Simulation summary

Task: estimate the PBE+D3 result for a neutral V(Si) center in stishovite (SiO₂) (P4₂/mnm, No. 136) (O-rich limit, 48-atom supercell) (remark: doubtful: it includes the strain energy of another functional's geometry).
Answer: formation enthalpy 6.02 eV

Q: What does PET-OMat-S (machine-learned potential) give for a neutral Cu vacancy in KCuH3 (I4/mcm) (30-atom cell, from the pure elements)?
A: The formation enthalpy is 0.56 eV.

Task: estimate the PET-MAD-S 1.6 (machine-learned potential) result for a neutral Moᵢ center in ordered W₀.₅Mo₀.₅Te₂ (P-6m2, No. 187) (24-atom supercell, referenced to the pure elements) (remark: doubtful: it includes the strain energy of another functional's geometry).
Answer: formation enthalpy 2.57 eV

Q: What does PET-OMat-S (machine-learned potential) give for a neutral V(Al) center in TiNbRu₄Al₂ (R-3m, No. 166) (32-atom supercell, referenced to the pure elements)?
A: The formation enthalpy is 4.83 eV.

Q: What does DFT (PBEsol) give for a neutral Ga vacancy in Ga2AlAs3 (Imm2) (30-atom cell, from the pure elements)?
A: The formation enthalpy is 3.51 eV.

Task: estimate the DFT-LDA result for a neutral V(Na) center in NaBS₂ (P2₁/c, No. 14) (32-atom supercell, referenced to the pure elements) (remark: doubtful: it includes the strain energy of another functional's geometry).
Answer: formation enthalpy 3.45 eV

Q: What does DFT (PBE) give for a neutral Ge vacancy in Cr3Ge (Pm-3n) (32-atom cell, Cr-rich) (remark: doubtful: it includes the strain energy of another functional's geometry)?
A: The formation enthalpy is 2.49 eV.

Q: What does DFT (PBE) give for a neutral V(P) center (site 1 of 2) in Ga₄NP₃ (P-4m2, No. 115) (32-atom supercell, referenced to the pure elements)?
A: The formation enthalpy is 2.82 eV.

Task: estimate the r2SCAN+D3(BJ)-ATM result for a neutral Au-on-Th antisite in ThAu2Al2 (P4/nmm) (30-atom cell, from the pure elements).
Answer: formation enthalpy 4.05 eV

Task: estimate the PET-OMat-S (machine-learned potential) result for a neutral V(Sn) center in NiAs-type SnCu (Cu-rich limit, 32-atom supercell).
Answer: formation enthalpy 1.24 eV

Q: What does PW91 give for a neutral Nᵢ center in VMoN₂ (P-6m2, No. 187) (32-atom supercell, referenced to the pure elements) (remark: doubtful: it includes the strain energy of another functional's geometry)?
A: The formation enthalpy is 3.85 eV.

Task: estimate the DFT (PBE) result for a neutral Au(Sn) center (site 1 of 2) in Au₃Ag₃Sn₂ (Amm2, No. 38) (32-atom supercell, referenced to the pure elements) (remark: doubtful).
Answer: formation enthalpy -0.06 eV

Task: estimate the PET-OMat-S+D3(BJ) (machine-learned potential) result for a neutral S(In) center (site 1 of 4) in In₄TeSe₂S (R3m, No. 160) (32-atom supercell, referenced to the pure elements).
Answer: formation enthalpy 1.84 eV

Task: estimate the DFT (PBEsol) result for a neutral In interstitial in In3GaN4 (R3m) (32-atom cell, from the pure elements).
Answer: formation enthalpy 5.70 eV

Q: What does optB88-vdW give for a neutral Pt(Ti) center in TiPt₂Se₆ (P-3m1, No. 164) (36-atom supercell, referenced to the pure elements) (remark: doubtful: it includes the strain energy of another functional's geometry)?
A: The formation enthalpy is 2.81 eV.

Q: What does r2SCAN+D3(BJ) give for a neutral P(Ga) center (site 2 of 3) in Ga₆P₃Sb₂As (P1, No. 1) (48-atom supercell, referenced to the pure elements) (remark: doubtful: it includes the strain energy of another functional's geometry)?
A: The formation enthalpy is 2.34 eV.